Simulation summary

With DFT-PBEsol, we obtain for SrFeOsO6 [P312] (remark: doubtful) a shear modulus (Hill average) of 43.60 GPa, a Young's modulus (Hill average) of 115.2 GPa, a largest spin moment on one atom of 1.359 μB, an energy of mixing from SrOs2O6 and SrFe2O6 in the P-31m structure of -73.88 meV/atom, a Poisson's ratio (Hill average) of 0.321 and a longitudinal speed of sound in a polycrystal of 5.212 km/s.
With DFT-HSE06, we obtain for the (110) surface of In2AlAs3 [Cmc21] (8.2 Å film) an ionization potential of 5.7 eV.
With DFT-r2SCAN, we obtain for the (11-20) facet of Co3NiPd3 [R3m] (6.5 Å film) a surface energy of 1.8 J/m².
Calculations on a Se_S center (5-fold site) in In3S8TiY3 [R-3m] (1 in 16) with DFT-PBEsol yield a substitution energy of 0.3 eV.
Calculations on the (100) facet of Nb3Rh7 [C2/m] (6.9 Å film) with DFT-HSE06 yield a density of states within about 0.2 eV of the Fermi level of 0.530 states/eV per atom.
Calculations on a neutral La-on-Al antisite in LaPt3Al2 [Cmcm] (24-atom cell) with DFT-HSE06 yield a density of states within about 0.4 eV of the Fermi level of 0.376 states/eV per atom.
Calculations on the (100) surface of Pd5Sn [Cmmm] (8.0 Å film) with DFT-PBEsol yield a work function of 4.9 eV.
Calculations on a neutral Cl_i center in Cl2F2PdRb2 [Pmm2] (28-atom cell, from the pure elements) with DFT-r2SCAN yield a formation energy of 0.6 eV.
With SCAN+rVV10, we obtain for Zn substituting for Co in Ca3ScCoO6 [R-3c] (1 in 4) a net spin moment of the cell of 1 μB and a largest spin moment on one atom of 0.227 μB.
With PET-OMAD-S (machine-learned potential), we obtain for AsGaInN [Cm] (remark: without LO-TO splitting) a highest zone-center phonon frequency of 510 cm⁻¹.
Calculations on the (110) facet of K2Li2SnTe4 [Fmm2] (4.3 Å film) with DFT-r2SCAN (remark: doubtful: it includes the strain energy of another functional's geometry) yield a surface energy of 0.2 J/m².
Calculations on the (11-20) facet of Ge3NiPt2Ti3 [P3m1] (8.2 Å film) with DFT-r2SCAN (remark: doubtful: the gap is so narrow that the bands may be crossed or inverted) yield a theoretical smallest direct gap of 0.176 eV.